{"compound": "LaZr3N4", "space_group": "Pm-3m", "method": "LDA", "remark": "without LO-TO splitting", "highest optical phonon frequency at Γ [cm⁻¹]": 587}